Computed values

A surface Ga atom (bonded to 3 O, and to C of the adsorbate; 1.0 Å below the adsorbate-free surface's top heavy atom) beside reacted GaMe3 (split into C2H6Ga (on O) and CH3 (on Ga)) on non-crystalline InGaZnO4 carrying 6.9 OH per nm² of surface (coverage 0.86 per nm²) was studied in r2SCAN ΔSCF on r2SCAN+rVV10 geometries (remark: its lab check passed, but had no case like this; one small patch, and a learned potential made the glass; the surface is metastable, as it has a lower form; other products may be lower), where its Ga 2p3/2 BE shift from the substrate signal equals 0.02 eV, its initial-state Ga 2p3/2 chemical shift referenced to the substrate signal equals -0.17 eV and its core-hole screening contribution to the Ga 2p3/2 BE shift relative to the substrate signal equals 0.19 eV.